Computed values

| Compound | System | Method | Remark | Result |
|---|---|---|---|---|
| (101) surface of α-cristobalite SiO2 with OCH3 at a coverage of 4.9 nm⁻² | Hf atom (bonded to 4 Cl, and to 2 O of the surface) of intact adsorbed HfCl4, coverage 0.61 × 10¹⁴ cm⁻² | HSE06 ΔSCF on r²SCAN+rVV10 geometries | its lab check passed, but had no case like this; its calibration, in a metal, may not carry over; less sure for a transition metal in a compound | binding energy E_b of the hafnium 4f7/2 level with respect to the vacuum level of the surface without adsorbates (calibrated to one measured line) 22.03 eV |
| pristine (-111) facet of m-HfO2 | surface Hf atom (bonded to 6 O, and to Cl of the adsorbate; 1.4 Å below the adsorbate-free surface's top heavy atom; Hf-O 2.07 to 2.13 Å, Hf-adsorbate Cl 2.93 Å; one of 2 alike) beside the adsorbed product of the step SiCl3* → SiCl2* + Cl* (earlier: Si2Cl6 dissociates at its bond to SiCl3; SiCl3 = trichlorosilyl), coverage 0.76 × 10¹⁴ cm⁻² | r²SCAN ΔSCF on r²SCAN+rVV10 geometries | its lab check passed, but had no case like this; its calibration, in a metal, may not carry over; the product may have lower forms; less sure for a transition metal in a compound | binding energy E_b of the hafnium 4f7/2 level with respect to the vacuum level of the surface without adsorbates (calibrated to one measured line) 21.66 eV |
| NH2/NH-terminated β-Si3N4(0001) with 6.0 NH2 nm⁻² and 6.0 NH nm⁻² | Hf atom (in Cl5H5HfN3Si2; bonded to 3 N, and to 4 N of the surface) of the adsorbed product of the step Hf-N-H* + Si2Cl6 → Hf-N-Si(SiCl3)Cl2* + HCl (earlier: HfCl4 binds at N-H and loses Cl as HCl, then NH3 replaces the grafted group's Cl with NH2, releasing HCl (three times); SiCl3 = trichlorosilyl), coverage 0.67 × 10¹⁴ cm⁻² | r²SCAN ΔSCF on r²SCAN+rVV10 geometries | its lab check passed, but had no case like this; its calibration, in a metal, may not carry over; the product may have lower forms; less sure for a transition metal in a compound | binding energy E_b of the hafnium 4f7/2 level with respect to the vacuum level of the surface without adsorbates (calibrated to one measured line) 19.45 eV |
| bare Ru(0001) slab | Hf atom (bonded to 4 O, and to Ru of the surface) of intact adsorbed Hf(OEt)4, coverage 0.63 × 10¹⁴ cm⁻² | PBEsol ΔSCF on r²SCAN+rVV10 geometries | its lab check passed, but had no case like this; its calibration, in a metal, may not carry over; less sure for a transition metal in a compound | Hf 4f7/2 core-level binding energy relative to E_F (calibrated against one experimental peak) 15.01 eV |